| Compound | Space group | Theory | Remark | Energy of mixing from NaTaO3 and NaNbO3 in the P4/mbm structure [meV/atom] |
|---|---|---|---|---|
| Na2TaNbO6 (sodium tantalum niobium oxide) | P4/m, tetragonal | PBE | doubtful: the cell and its end members may not have kept one structure | 0.922 |